DFT results

AM05 gives CsRb2At3 in P-3m1 (+0.5% (0001) biaxial strain) a strain energy of 0.064 meV atom⁻¹ and an average in-plane stress (tensile positive) of 0.051 GPa.
OFR2 gives MgLaCuP2 in P3m1 (-2.4% (11-20) biaxial strain) a strain energy of 12.75 meV atom⁻¹ and an average in-plane stress (tensile positive) of -4.254 GPa.
rigid-ion Morse (force field) gives LiScSn2O6 in R3 (-1.2% uniaxial strain along [0001]) a strain energy of 1.084 meV atom⁻¹ and a uniaxial stress σ (positive in tension) of -2.501 GPa.
LDA gives K2AgSbO4 in I-4 (+1% (001) biaxial strain) a strain energy of 1.000 meV atom⁻¹ and an average in-plane stress (tensile positive) of 0.968 GPa.
PBEsol gives platinum(II) sulfide (PtS) in P4_2/m ([110] axis strained uniaxially by -4.5%) a strain energy of 15.42 meV atom⁻¹ and a uniaxial stress σ (positive in tension) of -6.355 GPa.
WC predicts that bct silicon in I4/mmm ([001] axis strained uniaxially by +1.5%) has a strain energy of 2.374 meV atom⁻¹ and a uniaxial stress σ (positive in tension) of 2.354 GPa.
rev-vdW-DF2 predicts that BaSrPb4Te6 in C2/m ([010] axis strained uniaxially by -3.6%) has a strain energy of 6.156 meV atom⁻¹ and a uniaxial stress σ (positive in tension) of -1.435 GPa.
SevenNet-0 (machine-learned potential) predicts that ScIn2N3 in P-3m1 (-2.25% (0001) biaxial strain) has a strain energy of 13.69 meV atom⁻¹ and an average in-plane stress (tensile positive) of -7.961 GPa.
LDA predicts that CuBC4N4 in P-43m (+2.4% biaxial strain in the (111) plane) has a strain energy of 2.491 meV atom⁻¹ and an average in-plane stress (tensile positive) of 1.351 GPa.
MACE-MPA-0+D3(BJ) (machine-learned potential) predicts that InSbS4 in P2/m (-1.5% axial strain along [010] at fixed cross-section) (remark: doubtful: it relaxed to a cell whose proportions differ from the given one's by over 8%) has a strain energy of 1.977 meV atom⁻¹ and a uniaxial stress σ (positive in tension) of -1.978 GPa.
r²SCAN gives RbAsS2 in Cc ((010)-plane biaxial strain: +2%, cell clamped out of plane) a strain energy of 3.177 meV atom⁻¹ and an average in-plane stress (tensile positive) of 0.736 GPa.
rVV10 gives AgAuS in P2_1/m (+2% (100) biaxial strain) a strain energy of 3.330 meV atom⁻¹ and an average in-plane stress (tensile positive) of 1.090 GPa.
SOGGA predicts that Al2TeSe4 in I4/m ([110] axis strained uniaxially by -3%) has a strain energy of 3.470 meV atom⁻¹ and a uniaxial stress σ (positive in tension) of -1.525 GPa.
PBEsol predicts that Zr3Sc3Ru2Pd4 in I4/mmm (+1.6% (110) biaxial strain) (remark: doubtful) has a strain energy of 6.550 meV atom⁻¹.
SevenNet-l3i5 (machine-learned potential) gives NaMgBN2 in I-4m2 (-1.5% uniaxial strain along [001]) a strain energy of 0.642 meV atom⁻¹ and a uniaxial stress σ (positive in tension) of -0.890 GPa.
PBEsol gives CdHgSTe in Cm (+3.6% shear strain between [010] and [001]) a strain energy of 1.886 meV atom⁻¹ and a τ_shear of 0.572 GPa.
MEAM (force field) gives NiCu2 in I4/mmm ([110] axis strained uniaxially by -0.8%) a strain energy of 0.220 meV atom⁻¹ and a uniaxial stress σ (positive in tension) of -0.757 GPa.
PET-OMAD-S (machine-learned potential) gives SnHfSiGeO7 in P1 ([001] axis strained uniaxially by -1.2%) a strain energy of 0.534 meV atom⁻¹ and a uniaxial stress σ (positive in tension) of -1.102 GPa.
r²SCAN gives strontium carbonate (SrCO3) in R3m ([0001] axis strained uniaxially by -0.75%) a strain energy of 0.199 meV atom⁻¹ and a uniaxial stress σ (positive in tension) of -0.322 GPa.
r²SCAN predicts that Rb3TeF in Pm-3m (+3% biaxial strain in the (001) plane) has a strain energy of 8.051 meV atom⁻¹ and an average in-plane stress (tensile positive) of 1.193 GPa.
PBEsol predicts that Al2PSb in P-4m2 (+2% biaxial strain in the (110) plane, other dimensions held) has a strain energy of 8.632 meV atom⁻¹ and an average in-plane stress (tensile positive) of 2.773 GPa.
MACE-MPA-0 (machine-learned potential) gives Sn3SiGe4 in Amm2 (-0.5% biaxial strain in the (100) plane) a strain energy of 0.370 meV atom⁻¹ and an average in-plane stress (tensile positive) of -0.434 GPa.
PET-OMat-S (machine-learned potential) gives NiZrF6 in Fm-3m ((001)-plane biaxial strain: +1.5%, cell clamped out of plane) a strain energy of 4.813 meV atom⁻¹ and an average in-plane stress (tensile positive) of 2.955 GPa.
HISS gives Pb3Sn2Se4Te in R3m (+4.5% shear strain between [0001] and [1-100]) (remark: doubtful: the cells may differ in a second way, such as a distortion that only some of them made, so their differences needn't come from the stated change) a strain energy of 3.783 meV atom⁻¹ and a τ_shear of 1.437 GPa.
LDA predicts that AgCuMgSnTe4 in I-4 (-1% uniaxial strain along [001]) has a strain energy of 0.279 meV atom⁻¹ and a uniaxial stress σ (positive in tension) of -0.291 GPa.
r²SCAN predicts that aluminum antimonide (AlSb) in F-43m (+1% (111) biaxial strain) has a strain energy of 2.268 meV atom⁻¹ and an average in-plane stress (tensile positive) of 1.206 GPa.
optB88-vdW predicts that In2GaAlP3Sb in Cm (-1% (001) biaxial strain) has a strain energy of 1.271 meV atom⁻¹ and an average in-plane stress (tensile positive) of -0.931 GPa.
LDA gives CsCuSe in Cmcm (+2.4% axial strain along [100] at fixed cross-section) a strain energy of 1.686 meV atom⁻¹ and a uniaxial stress σ (positive in tension) of 0.660 GPa.
rVV10 gives rhombohedral zinc indium sulfide (+1% (0001) biaxial strain) a strain energy of 1.652 meV atom⁻¹ and an average in-plane stress (tensile positive) of 1.089 GPa.
r2SCAN+rVV10 predicts that SrNbNO2 in I4cm ([110] axis strained uniaxially by -0.5%) has a strain energy of 0.266 meV atom⁻¹ and a uniaxial stress σ (positive in tension) of -1.284 GPa.
r2SCAN+D3(BJ) gives TiPtSSe3 in Pm (+0.75% (100) biaxial strain) a strain energy of 1.140 meV atom⁻¹ and an average in-plane stress (tensile positive) of 1.146 GPa.
r2SCAN+D3(BJ)+SOC gives BaZnTe2O7 in Ama2 (-3% biaxial strain in the (001) plane, other dimensions held) a strain energy of 19.39 meV atom⁻¹ and an average in-plane stress (tensile positive) of -7.896 GPa.